Calculated properties

Calculations on a substitutional mercury impurity at the gold site in AuPt [P-6m2] (1 in 18) with DFT-PBE (remark: doubtful: it includes the strain energy of another functional's geometry) yield a ΔE_sub of -0.69 eV. With RPBE, we obtain for Pb substituting for Li in NaLiNb2O6 [R3] (1 in 4) (remark: doubtful: it includes the strain energy of another functional's geometry) a ΔE_sub of 2.92 eV. With MACE-MPA-0+D3(BJ) (machine-learned potential), we obtain for a substitutional iodine impurity at the selenium site (site 4 of 5) in MoS3Se5W3 [P3m1] (1 in 15) a ΔE_sub of 0.99 eV. With DFT-PBEsol, we obtain for a substitutional germanium impurity at the aluminum site (5-fold site) in aluminum(III) oxide [R3m] (1 in 14) (remark: doubtful: it includes the strain energy of another functional's geometry) a ΔE_sub of 6.49 eV. With DFT-PBE, we obtain for a substitutional tin impurity at the titanium site (next to 1 C and 5 N) in CHf2N7Ti6 [I4/mmm] (1 in 12) (remark: doubtful: it includes the strain energy of another functional's geometry) a ΔE_sub of 7.12 eV. Calculations on a substitutional tin impurity at the titanium site in CHfN2Ti2 [I4/mmm] (1 in 10) with DFT-r2SCAN (remark: doubtful: it includes the strain energy of another functional's geometry) yield a ΔE_sub of 5.82 eV. Calculations on N substituting for C in MgC2 [I4/mmm] (1 in 16) with DFT (LDA) (remark: doubtful: it includes the strain energy of another functional's geometry) yield a ΔE_sub of -2.31 eV. Calculations on a substitutional titanium impurity at the zirconium site in CHfNZr [R3m] (1 in 7) with PET-OMAD-S (machine-learned potential) yield a ΔE_sub of 0.41 eV. With SCAN, we obtain for a substitutional selenium impurity at the arsenic site in AsHMg2 [P4/mmm] (1 in 8) (remark: doubtful: it includes the strain energy of another functional's geometry) a ΔE_sub of -0.76 eV. With rev-vdW-DF2, we obtain for a substitutional silver impurity at the palladium site in MnP-type palladium monosilicide (1 in 16) (remark: doubtful: it includes the strain energy of another functional's geometry) a ΔE_sub of 1.94 eV. With PET-OMat-S (machine-learned potential), we obtain for a substitutional indium impurity in body-centered cubic elemental tantalum (1 in 32) a ΔE_sub of 0.55 eV. With MACE-MPA-0 (machine-learned potential), we obtain for a substitutional niobium impurity at the iridium site (site 1 of 2) in Ir3O8Ru [Cmmm] (1 in 6) a ΔE_sub of -4.89 eV. Calculations on a substitutional gallium impurity at the silicon site in sinoite (disilicon dinitride oxide) (1 in 12) with SevenNet-0 (machine-learned potential) yield a ΔE_sub of 3.28 eV. With DFT-PBE, we obtain for a substitutional tin impurity at the aluminum site (site 2 of 2) in AlIn2N3 [P3m1] (1 in 6) (remark: doubtful: it includes the strain energy of another functional's geometry) a ΔE_sub of 3.15 eV. With DFT-PBEsol, we obtain for a substitutional nitrogen impurity at the carbon site (site 3 of 5) in ordered Sn0.2Si0.8C [Cm] (1 in 15) a ΔE_sub of -1.10 eV. Calculations on As substituting for Se (next to 3 W) in TaWSe4 [P-6m2] (1 in 16) with PBE+D3(BJ) yield a ΔE_sub of 1.49 eV. Calculations on Ge substituting for Sb in SrCuSb [P63/mmc] (1 in 8) with DFT-r2SCAN (remark: doubtful) yield a ΔE_sub of 0.99 eV. Calculations on a substitutional boron impurity at the silicon site (site 1 of 4) in GeN4Si2 [Pm] (1 in 8) with DFT-PBEsol yield a ΔE_sub of 2.76 eV. Calculations on a substitutional silicon impurity at the gallium site in CuAu-I ordered In0.5Ga0.5As (1 in 8) with PET-OMat-S (machine-learned potential) yield a ΔE_sub of 0.86 eV. With DFT (LDA), we obtain for a substitutional cadmium impurity at the indium site in Al3AsIn2P4 [Cm] (1 in 6) (remark: doubtful: it includes the strain energy of another functional's geometry) a ΔE_sub of 1.09 eV. With DFT-PBE, we obtain for a substitutional tin impurity at the gallium site in Al2GaInO6 [R3] (1 in 4) a ΔE_sub of 2.36 eV. Calculations on a substitutional sulfur impurity at the selenium site (site 4 of 4) in ordered Hf0.5Zr0.5Se2 [P-3m1] (1 in 24) with PBE+D3(BJ) yield a ΔE_sub of -0.52 eV. Calculations on a substitutional nitrogen impurity at the oxygen site (site 2 of 4) in HfO8Ti2Zr [Cmm2] (1 in 16) with DFT (LDA) yield a ΔE_sub of 5.62 eV. With DFT-PBEsol, we obtain for a substitutional nitrogen impurity at the oxygen site in rutile titanium(IV) oxide [P42/mnm] (under -1.2% of biaxial strain in the (001) plane, 1 in 16) a ΔE_sub of 5.02 eV. With PBE+D3(BJ), we obtain for a substitutional nitrogen impurity at the sulfur site (site 1 of 2) in 4H-stannic sulfide (1 in 16) a ΔE_sub of 2.95 eV. With DFT-PBE, we obtain for a substitutional silicon impurity at the gallium site in Al2GaInN4 [Pm] (1 in 4) (remark: doubtful: it includes the strain energy of another functional's geometry) a ΔE_sub of -0.46 eV. With LAK, we obtain for a substitutional chlorine impurity at the oxygen site (next to 2 P) in cubic zirconium(IV) pyrophosphate [Pa-3] (1 in 28) (remark: doubtful: it includes the strain energy of another functional's geometry) a ΔE_sub of 5.56 eV. Calculations on Zr substituting for Nb in NbMo3N4 [P-6m2] (1 in 4) with RPBE (remark: doubtful: it includes the strain energy of another functional's geometry) yield a ΔE_sub of -0.25 eV. With DFT-PBEsol, we obtain for Ge substituting for Si (site 1 of 2) in BaSrSi4 [P2/m] (1 in 16) a ΔE_sub of -0.13 eV. Calculations on Pd substituting for Ni (site 2 of 2) in Fe2CoNi3B6 [Amm2] (1 in 6) with PET-OMat-S (machine-learned potential) yield a ΔE_sub of 1.11 eV. With DFT-PBEsol, we obtain for a substitutional gallium impurity at the tin site in C6Si5Sn [P3m1] (1 in 4) (remark: doubtful) a ΔE_sub of -1.34 eV. Calculations on a substitutional gallium impurity at the germanium site in ordered Ge0.1Si0.9 [R3m] (1 in 4) with DFT-r2SCAN yield a ΔE_sub of 0.59 eV.